With r²SCAN+rVV10, we obtain for FrMnP (P4/nmm) a cell volume per atom of 28.0 Å³ per atom.